DFT results

crystal	space group	system	theory	remark	result
diamond cubic Si	Fd-3m	Ga on Si's site next to Ga on Si's site, in its lowest form at each charge	HSE06	-	ΔE_f (q = -1, E_F = E_VBM) at a hydrostatic volume change ΔV/V_0 = -1.5% 68 meV; ΔE_f (q = -1, E_F = E_VBM) at a hydrostatic volume change ΔV/V_0 = +1.5% -70 meV; E_f(ε) − E_f(0) for charge state q = -1 with E_F at the VBM, biaxial strain ε = -2% in the (001) plane, most favorable orientation -13 meV; E_f(ε) − E_f(0) for charge state q = -1 with E_F at the VBM, biaxial strain ε = +2% in the (001) plane, most favorable orientation -309 meV; formation energy at -1% strain under [110] uniaxial stress relative to the unstrained crystal, charge state -1, energetically most favourable orientation, Fermi level at the valence band maximum -78 meV; formation energy at +1% strain under [110] uniaxial stress relative to the unstrained crystal, charge state -1, energetically most favourable orientation, Fermi level at the valence band maximum -91 meV
gallium zinc oxide (amorphous, 5 Ga per 1 Zn)	-	O atom (bonded to 3 Ga; 3.69 Å from the defect) at an O vacancy (charge +2; the missing O was bonded to 2 Ga and 2 Zn; nearest metals Ga at 2.2 Å, Ga at 2.4 Å, Zn at 2.5 Å, Zn at 2.7 Å and Ga at 3.0 Å)	r2SCAN	not checked against measurements; a learned potential made the glass; includes a lasting rearrangement of the glass; without the cell's charged background, about 0.2 eV higher per unit of positive charge; with the core hole its sign may differ	initial-state O 1s core-level shift (CLS) from the mean O binding energy in the defect-free film 0.57 eV; initial-state O 1s core-level shift (CLS) from the same atom's binding energy in the pristine structure 0.41 eV
AlClI2 adsorbed on Al/Co-terminated CoAl(110)	-	-	optB88-vdW//rev-vdW-DF2	the same calculation in rev-vdW-DF2 missed its lab check on binding energies; an adsorbate has partly split; some starts fell apart, so it may be short-lived	harmonic ΔG_ads at 200 °C, 10 Pa -1.94 eV; harmonic ΔG_ads at 300 °C, 10 Pa -1.66 eV; harmonic ΔG_ads at 400 °C, 10 Pa -1.39 eV
4H-SiC	P63mc	Be on C's site, on the quasi-cubic site of C, net spin 3 μB at charge +1 and 2 μB at charge 0	HSE06 + one-dimensional multiphonon theory	one charge is never the lowest (negative U); the same atoms are lower as another defect; the spin is unsure; from an extrapolated curve; other routes probably dominate; such values missed their lab check badly, and real capture can be far faster	electron trapping cross-section at 300 K, direct multiphonon mechanism, trap charge +1 before capture 2e-23 cm²; electron trapping cross-section at 150 K, direct multiphonon mechanism, trap charge +1 before capture 1.1e-23 cm²; electron trapping cross-section at 450 K, direct multiphonon mechanism, trap charge +1 before capture 7.4e-23 cm²; electron capture coefficient C_n at 300 K by direct multiphonon capture, initial charge state +1 3.9e-16 cm³/s; thermal activation energy of σ_n near 300 K, electron capture at q = +1 0.06 eV
aqueous-phase rupture of the Si–O linkage in SiF3-OSi(OH)3, a cluster mimicking SiO2, by OH⁻ in the presence of N(CH3)4⁺	-	3 additional explicit water molecules, 1 M preassociated etchant, associative pathway	ωB97M-V/SMD//B3LYP-D4	this method missed its lab check; the vibrations don't confirm a saddle	fourth transition-state free energy with respect to infinitely separated reactants (silicon–oxygen bond cleavage, 25 °C) -43.0 kJ/mol
hexagonal Tl-Bi compound TlBi2	P6/mmm	geometry optimized at the r²SCAN level	PBEsol	without dispersion, so weakly bound layers or chains may lie too far apart; the lattice has imaginary phonons at 295 K in one or more functionals	Fermi velocity averaged over the Fermi surface 12.3 ×10⁵ m/s
indium zinc oxide (amorphous, 1 In per 2 Zn)	-	Zn atom (bonded to 3 O; to 4 O without the defect; 2.56 Å from the defect) at an O vacancy (charge 0; the missing O was bonded to 1 In and 3 Zn; nearest metals In at 1.9 Å, Zn at 2.0 Å, Zn at 2.5 Å, Zn at 2.6 Å and Zn at 3.3 Å)	r2SCAN	not checked against measurements; a learned potential made the glass; the structure isn't a minimum in HSE06; includes a lasting rearrangement of the glass; with the core hole its sign may differ	initial-state Zn 1s core-level shift (CLS) from the mean Zn binding energy in the defect-free film 0.78 eV; initial-state Zn 1s core-level shift (CLS) from the same atom's binding energy in the pristine structure 0.61 eV
reaction Hhfac* → hfac* + H* on Al-terminated θ-CuAl2(001)	-	Hhfac: hexafluoroacetylacetone (enol), hfac: hexafluoroacetylacetonate	harmonic transition-state theory on r2SCAN+rVV10//rev-vdW-DF2	the same calculation in rev-vdW-DF2 missed its lab check on barriers; the surface itself rearranges	log10 of the reverse rate coefficient in s⁻¹ per surface site at 300 °C, for unit coverages of the reacting species 3.4
protonolysis channel of the gas-phase PtCl2(CO)2 + CH3CH(CH3)OH reaction leading to Pt(CH3CH(CH3)O)Cl(CO)2 + HCl	-	-	ωB97M-V//ωB97X-D3(BJ)	this method missed its lab check on activation energies	ΔH_TS (298 K, singlet, step 1 of 2, vs. separated reactants) 79.2 kJ/mol
amorphous Ga2O3	-	O atom (neighbours Ga at 1.84 Å (which has 4 O), Ga at 1.95 Å (5 O), Ga at 1.99 Å (6 O)), defect-free, quenched sample 1	LAK ΔSCF on r2SCAN geometries	not checked against measurements; a learned potential made the glass	O 1s BE shift vs. mean O BE of the defect-free film -0.37 eV
clean TiN (100) facet	-	inhibitor layer of methoxytrimethylsilane (bound by SiMe3(OMe) → SiC4H11O* + ½ H2), in-plane cell area 1.78 nm², areal density of 0.6 molecules/nm²	r2SCAN+rVV10	its electronic state is in doubt; this layer may not form	projected vdW area of the molecules per unit surface area, overlaps counted once 0.21; largest gap diameter 10.9 Å; mean thickness of the molecular layer, from the surface to each molecule's top atom 5.4 Å
the aqueous cleavage of the Zn-O bond of Zn(OH)(H2O)2-OIn(OH)2(H2O) (a cluster model of an oxide of In, Ga, Zn or Sn, such as IGZO or ITO) by HF	-	3 further explicit waters, etchant at 1 mol/L, a path on which the metal first binds the new group	r2SCAN-D4/SMD//B3LYP-D4	this method missed its lab check; the metal has fewer neighbors than in many solids, so may react far more easily than its film; the metal may hold too few waters; ωB97M-V's barriers on metals are below measured ones; forms with a further bridge, which can be much lower, were left out	activation free energy at 25 °C (largest rise from the reactants or any earlier minimum) 34.6 kJ/mol; log10(k_Eyring/s⁻¹) per bond at 25 °C with 1 mol/L etchant 6.7
hexagonal Re	P6_3/mmc	tellurium on a rhenium site at an I2-type (0001) stacking fault	r2SCAN	this method missed its lab check; the reference site may not be converged	Δγ per 1% of sites (dilute random solution estimate) 12.2 mJ/m²
Ta(HBr)(NH)* on the N-terminated ε-TaN(10-11) surface	-	-	rev-vdW-DF2	-	d(N–H) in the adsorbate 1.03 Å
splitting of Al(CH3)2F* into Al(CH3)F* and CH3* on the Al3Ti(110) surface with aluminum as the outermost layer	-	-	rev-vdW-DF2	this method missed its lab check	E_a from the adsorbed reactant 0.03 eV; saddle-point energy with respect to the gaseous reactant -1.30 eV
Ni(CH2CHCH2) adsorbed on (110)-oriented, Al/Ni-terminated NiAl after predeposition of 12.8 Al atoms per nm²	-	0.94 nm² surface supercell	rev-vdW-DF2	-	net charge of the adsorbed species by Bader analysis -1.52 e; work-function difference between the surface with and without the adsorbate -0.31 eV; upper end of the adsorbate's harmonic vibrational spectrum 3117 cm^-1
cyclo[CH2CH2CH2CHCH2CH2CHCH]* → cod* + H* on Rh(211)	-	cod: 1,5-cyclooctadiene	harmonic transition-state theory on rev-vdW-DF2	this method missed its lab check on barriers	decadic logarithm of the forward rate coefficient in s⁻¹ at 200 °C 11.1; decadic logarithm of the forward rate coefficient in s⁻¹ at 300 °C 11.6; decadic logarithm of the forward rate coefficient in s⁻¹ at 400 °C 11.9; log10 of the reverse rate coefficient in s⁻¹ per surface site at 300 °C, for unit coverages of the reacting species 6.3
TaC	Fm-3m	dissolved Zn, rich limits set by the pure elements or spontaneous vacancies, ignoring other compounds	PBEsol on r2SCAN geometries	not checked against measurements	activation energy for interstitial diffusion at equilibrium under Ta-rich conditions, referenced to the most stable site 7.59 eV; activation energy for interstitial diffusion at equilibrium under C-rich conditions, referenced to the most stable site 8.02 eV
bare zinc-blende ZnS(110)	-	recoil ejection of S from the surface, sulfur at a depth of 0.01 Å from the slab's highest atom, attached through 3 S–Zn bonds, recoiling perpendicularly outward, 0 K, 1.22 nm² cell	PBEsol on r2SCAN geometries	not checked against measurements	neutral S removal energy at frozen geometry 6.88 eV
melt-quenched amorphous InGaZnO4 (quench rate 270 K/ps)	-	O atom (bonded to 3 In and 1 Ga; 2.68 Å from the defect) at interstitial H (charge -1; as H on metal; nearest metals Ga at 1.6 Å, Ga at 2.3 Å, In at 2.5 Å, Ga at 3.0 Å and Ga at 3.2 Å)	LAK on r2SCAN geometries	such values missed their lab check; a learned potential made the glass; usually not the lowest form at this charge	C_Q(¹⁷O) -2.90 MHz
clean molybdenum (110) surface	-	(diisopropylamino)silane adsorbed on a full inhibitor layer of butanethiol (bound by BuSH → C4H9S* + ½ H2; 5.9 per nm²), less one molecule per cell,, 1.54 nm² periodic slab, gas held at 10 Pa	transition-state theory on rev-vdW-DF2//r2SCAN+rVV10	not checked against measurements; with estimated vibrations	common logarithm of the fraction of sites occupied by the intact molecule at equilibrium at 250 °C, disregarding reactions -10.3
H3PO2 molecule in water	-	singlet, protonated at O; ligand, in any protonation state: hypophosphite	ωB97M-V/SMD//B3LYP-D4 with no outer waters	-	charge of the most negative donor atom in the intrinsic atomic orbital basis -1.08 e; max q_IAO(H) 0.438 e
gaseous OsOF3	-	name: trifluorooxoosmium	binary-encounter-Bethe (BEB) theory on Hartree-Fock orbitals with an ωB97M-V threshold	not checked against measurements; Hartree-Fock's electronic state may differ from DFT's	Maxwellian-averaged ionization rate coefficient at an electron temperature of 2 eV 2.6e-17 m³/s; Maxwellian-averaged ionization rate coefficient at an electron temperature of 3 eV 3.5e-16 m³/s; Maxwellian-averaged ionization rate coefficient at an electron temperature of 5 eV 3.8e-15 m³/s; Maxwellian-averaged ionization rate coefficient at an electron temperature of 10 eV 3.1e-14 m³/s
wurtzite AlN	-	pair made of substitutional Ge on the Al site and substitutional O on the N site, q = 0	r2SCAN	-	q_Bader(Al) for one atom 5.2 Å from the defect center 2.41 e